{"formula": "theta-Al2O3", "sg": "C2/m", "case": "V_{Al}, charge +2, spin 3/2, on the Al site with 4 O at a mean 1.77 Å, about C1 symmetry, nucleus: Al with 6 O at 1.78 to 2.10 Å, part of the defect, 3.49 Å from the atom with the most spin", "xc": "r2SCAN on HSE06 geometries", "remark": "a lower, rearranged state exists; the state is in doubt; the ground state is unsure", "quadrupole coupling constant CQ(²⁷Al) [MHz]": -9.76, "net unpaired spin inside the atomic Voronoi polyhedron [electrons]": -0.010}
{"formula": "wurtzite AlN", "sg": "P63mc", "case": "vacancy of N next to interstitial H, charge +1, spin 1/2, about C1 symmetry, nucleus: Al with 1 H at 1.76 Å and 3 N at 1.84 to 1.88 Å, 3.37 Å from the atom with the most spin", "xc": "DD-PBE0 on HSE06 geometries", "remark": "this charge is never the stable one", "quadrupole coupling constant CQ(²⁷Al) [MHz]": 16.9, "net unpaired spin inside the atomic Voronoi polyhedron [electrons]": 0.013}
{"formula": "wurtzite GaN", "sg": "P63mc", "case": "Al on Ga's site next to a vacancy of Ga, charge -1, spin 1, about C1 symmetry, nucleus: Al with 4 N at 1.80 to 1.92 Å, part of the defect, 3.87 Å from the atom with the most spin", "xc": "DD-PBE0 on HSE06 geometries", "quadrupole coupling constant CQ(²⁷Al) [MHz]": -8.36, "net unpaired spin inside the atomic Voronoi polyhedron [electrons]": -0.001}
{"formula": "Si2N2O", "sg": "Cmc21", "case": "Al on Si's site, charge +1, spin 1, about C1 symmetry, nucleus: Al with 1 O at 1.67 Å and 3 N at 1.79 to 1.90 Å, part of the defect, 1.88 Å from the atom with the most spin", "xc": "DD-PBE0 on HSE06 geometries", "remark": "the sign means little, as η is near 1", "quadrupole coupling constant CQ(²⁷Al) [MHz]": -12.2}